- FeRu₅ [Amm2]: DFT (r2SCAN) volume 13.3 Å³/atom
- Ca5Pt2Ag [I4/mcm]: DFT (r2SCAN) permittivity at 633 nm (ε1) -8.1, permittivity at 633 nm (ε2) 12
- RbLi₂SnF₈ [P-1]: DFT (r2SCAN) electron density of states mass 8.9 m_e, effective density of conduction states at 300 K 6.7e+20 per cm³, distance to the next conduction band of its spin 3.46 eV, distance to the conduction bottom of the other spin 3.51 eV, hole mass 18 m_e, hole density of states mass 10 m_e
- Sc₅Ge₂Bi₂ [Cmce]: DFT (r2SCAN) plasma frequency 1.56 eV, rms Fermi velocity 1.80 ×10⁵ m/s, resistivity times mean free path 38.2 ×10⁻¹⁶ Ω m², lowest plasma frequency 0.97 eV, highest plasma frequency 1.80 eV, resistivity times mean free path along best axis 29.0 ×10⁻¹⁶ Ω m²
- Zr₂Ti₃Ni₂ [C2/m]: DFT (r2SCAN) reflectance (450 nm) 53 %, reflectance (550 nm) 51 %, reflectance (633 nm) 55 %, reflectance (650 nm) 56 %
- Ga₂BiAs [I-42d]: r²SCAN+rVV10 permittivity at 633 nm (ε1) 12, permittivity at 633 nm (ε2) 17
- IrI₂Br [C2/m]: r²SCAN+rVV10 volume 30.9 Å³/atom
- Y₂GaSiI₂ [P3m1]: r²SCAN+rVV10 states at Fermi level with spin-orbit coupling 0.19 per eV per atom